Task: estimate the r2SCAN result for magnesium at an interstitial site in Si2CN4 (space group #41) (remark: a lower state may be missing; this charge state isn't settled).
Answer: Mg local moment for q = +1 (PAW sphere) 0.02 Bohr magnetons